{"formula": "trigonal In3NiSi2Y3", "sg": "P31m, No. 157", "case": "Y_In^0, 27-atom supercell, referenced to the pure elements", "xc": "HSE", "remark": "doubtful: it includes the strain energy of another functional's geometry", "formation enthalpy [eV]": 0.04}
{"formula": "trigonal Ba3Fe2LaO9", "sg": "P-3m1, No. 164", "case": "La_Ba^0 (12-fold site), 30-atom simulation cell", "xc": "GGA-PBEsol", "DOS spin polarization near E_F [%]": -71.99, "total spin moment per cell [Bohr magnetons]": 9.022, "maximum site-projected spin moment [Bohr magnetons]": 1.833}
{"formula": "rhombohedral silver tantalate", "sg": "R-3c, No. 167", "case": "V_Ta^0, 40-atom supercell, referenced to the pure elements", "xc": "r²SCAN", "formation enthalpy [eV]": 14.51}
{"formula": "(100) tetragonal Fe2SnU2 surface", "sg": "P4/mbm, No. 127", "case": "3.6 Å thick", "xc": "SOGGA", "remark": "doubtful", "net magnetic moment μ [μB per atom]": 0.64}
{"formula": "pyrite lithium superoxide", "xc": "r²SCAN-L", "DOS within ~0.4 eV of E_F [states/eV per atom]": 1.252}
{"formula": "(010) monoclinic Cd2Cs2SnTe4 surface", "sg": "C2/m, No. 12", "case": "9.3 Å thick", "xc": "HSE", "calculated E_g [eV]": 1.84}
{"formula": "trigonal PtSe6SnTi", "sg": "P312, No. 149", "case": "sheet, 1 ML", "xc": "rVV10", "remark": "doubtful: the gap is so narrow that the bands may be inverted", "directionally averaged hole effective mass (harmonic mean) [m0]": 0.222}
{"formula": "(0001) hexagonal IrN3Sr3 surface", "sg": "P6_3/m, No. 176", "case": "5.2 Å thick", "xc": "GGA-PBEsol", "E_vac − E_F [eV]": 2.71}
{"formula": "monoclinic In5NP4", "sg": "Cm, No. 8", "case": "V_In^0 (site 2 of 5), 30-atom simulation cell", "xc": "GGA-PBEsol", "remark": "doubtful: the moment doesn't fit the electron count, so bands are partly filled on this k-mesh", "calculated energy gap between occupied and unoccupied states [eV]": 0.000}
{"formula": "Mg2Cd3S5", "sg": "Imm2", "case": "(010) surface, 10.2 Å film", "xc": "HSE", "specific surface energy [J/m2]": 0.57}
{"formula": "tetragonal AlGa2P3", "sg": "P-4m2, No. 115", "case": "V_Ga^0 (site 2 of 3), 48-atom supercell, referenced to the pure elements", "xc": "SevenNet-l3i5+D3(BJ) (machine-learned potential)", "formation enthalpy [eV]": 3.10}
{"formula": "orthorhombic Co5Ta6W", "sg": "Immm, No. 71", "xc": "PBEsol+DMFT", "remark": "not the ground state", "maximum long-time d-shell magnetic moment in the paramagnetic phase [Bohr magnetons]": 0.816, "maximum short-time (τ = 0) d-shell moment [Bohr magnetons]": 1.587, "mass enhancement factor": 2.022}
{"formula": "MoTaW", "case": "(100) film, about 13 Å thick, with cobalt in place of the outermost molybdenum", "xc": "HSE", "calculated E_g [eV]": 0.00}
{"formula": "hexagonal N2SiSnTi4", "sg": "P-6m2, No. 187", "case": "Cl_N, substituted fraction x = 1/8", "xc": "MACE-MPA-0 (machine-learned potential)", "substitution energy E_sub [eV]": 3.99}
{"formula": "orthorhombic lanthanum manganite", "sg": "Pnma, No. 62", "xc": "vdW-DF-cx", "calculated widest band gap in the vicinity of the Fermi level [eV]": 0.283, "calculated energy gap between occupied and unoccupied states [eV]": 0.000, "experimental value": "optical gap = 1.1 eV (orthorhombic perovskite, approximate)"}
{"formula": "L12 GeNi3", "sg": "Pm-3m, No. 221", "xc": "optB86b-vdW", "DOS within ~0.4 eV of E_F [states/eV per atom]": 0.688}
{"formula": "cubic tin dioxide", "sg": "Pa-3, No. 205", "case": "Y_Sn, substituted fraction x = 1/8", "xc": "LDA", "remark": "doubtful: it includes the strain energy of another functional's geometry", "substitution energy E_sub [eV]": -3.03}
{"formula": "monoclinic CaLa2O6Ru", "sg": "P2_1/c, No. 14", "case": "Ag_Ca, substituted fraction x = 1/4", "xc": "GGA-PBEsol", "total spin moment per cell [Bohr magnetons]": 9, "maximum site-projected spin moment [Bohr magnetons]": 1.325}
{"formula": "triclinic Al3In3P2Sb4", "sg": "P1, No. 1", "case": "V_P^0 (next to 2 Al and 2 In), 24-atom supercell, referenced to the pure elements", "xc": "LDA", "remark": "doubtful: it includes the strain energy of another functional's geometry", "formation enthalpy [eV]": 2.42}
{"formula": "rhombohedral Al3Cu3Pt", "sg": "R3m, No. 160", "case": "V_Al^0 (next to 6 Al and 6 Cu), 28-atom supercell, referenced to the pure elements", "xc": "r²SCAN", "formation enthalpy [eV]": 1.46}
{"formula": "HfSe8Ti2Zr", "case": "Br_Se (next to 2 Ti and 1 Zr) in a sheet, substituted fraction x = 1/32", "xc": "r²SCAN", "E_vac − E_F [eV]": 5.28}
{"formula": "hexagonal Al5Co2", "sg": "P6_3/mmc, No. 194", "case": "Mo_Al (next to 6 Al and 6 Co), substituted fraction x = 1/20", "xc": "r²SCAN", "lattice constant a [Å]": 7.638, "cell parameter along the c axis [Å]": 7.555, "average nearest-neighbor distance at the 12-coordinate dopant site [Å]": 2.584, "atomic volume change ΔΩ/Ω_0 [%]": 1.125}
{"formula": "Tl2ZrSe3", "sg": "P21/m", "xc": "PET-OMAD-S (machine-learned potential)", "arithmetic mean of the Voigt and Reuss shear moduli [GPa]": 16.29, "Young's modulus (Voigt–Reuss–Hill average) [GPa]": 41.43, "polycrystalline Poisson's ratio ν (Hill average)": 0.271, "polycrystalline longitudinal elastic wave velocity v_l [km/s]": 2.626, "transverse elastic wave velocity in the polycrystal [km/s]": 1.471, "Debye temperature from elastic wave velocities [K]": 162.3}
{"formula": "hexagonal CuIn3La3Pd2", "sg": "P-62m, No. 189", "xc": "PET-OMAD-S (machine-learned potential)", "bulk modulus [GPa]": 79}
{"formula": "Ba2GaNbO6", "sg": "P4/mmm", "case": "neutral Ba vacancy, 30-atom cell, from the pure elements", "xc": "r²SCAN", "formation enthalpy [eV]": 9.39}
{"formula": "rhombohedral Lu4O9Sr3", "sg": "R3, No. 146", "case": "Er_Lu (site 1 of 4), substituted fraction x = 1/8", "xc": "PET-OMat-S+D3(BJ) (machine-learned potential)", "substitution energy E_sub [eV]": 0.19}
{"formula": "monoclinic Al3GaMg4S10", "sg": "Cm, No. 8", "xc": "rev-vdW-DF2", "E_f [eV atom⁻¹]": -1.34}
{"formula": "Ir2Rh3", "sg": "P21/m", "case": "(010) surface, 5.7 Å film", "xc": "GGA-PBEsol", "specific surface energy [J/m2]": 3.03}
{"formula": "tetragonal O5Rb4Rh", "sg": "I4, No. 79", "xc": "r²SCAN", "lattice constant a [Å]": 8.384, "cell parameter along the c axis [Å]": 5.629}
{"formula": "Ti4GeN2O", "sg": "Amm2", "xc": "HSE", "volume [Å³ per atom]": 11.1}
{"formula": "tetragonal Pb3Se3SnTe", "sg": "P4mm, No. 99", "case": "Pb_Te^0, 32-atom supercell, referenced to the pure elements", "xc": "PET-OMat-S (machine-learned potential)", "remark": "doubtful: it includes the strain energy of another functional's geometry", "formation enthalpy [eV]": 1.68}
{"formula": "tetragonal CaLa2Pd2", "sg": "P4/mbm, No. 127", "xc": "r²SCAN", "lattice constant a [Å]": 8.072, "cell parameter along the c axis [Å]": 4.159}